bare Ir(111), bis(ethylcyclopentadienyl)ruthenium adsorbed, 1.02 nm² cell
functional: r²SCAN+rVV10
remark: crowded by its periodic images; the adsorbed molecule has a nearly broken bond
shortest distance from the molecule's Ru to the surface's Ir: 2.49 Å
shortest distance from the molecule's C to the surface's Ir: 2.10 Å
elongation of the molecule's most stretched Ru-C bond on adsorption: 109 %
net Bader charge of the adsorbed molecule: 0.14 e